Computed values

compound  system  theory  remark  reaction energy per added molecule (from 0 to 0.8 per nm²) [eV]  reaction energy per added molecule (from 0.8 to 1.7 per nm²) [eV]  reaction energy per added molecule (from 1.7 to 2.5 per nm²) [eV]
OH-terminated amorphous HfO₂ (6.7 OH nm⁻²)  inhibitor layer of iodoethane (bound by EtI → C2H5* + I*), lateral cell area: 1.19 nm²  ωB97M-V//r2SCAN+rVV10  r2SCAN+rVV10 missed its lab check on layers' densities and losses; one patch of a glass that a learned potential made  -1.55  -1.27  -0.31